Calculated properties

Task: estimate the PET-OMAD-S (machine-learned potential) result for TaAg6Pt2 in Immm (remark: doubtful: the cell and its end members may not have kept one structure).
Answer: excess enthalpy over a mechanical mixture of I4/mmm TaPt8 and I4/mmm TaAg8 37.03 meV per atom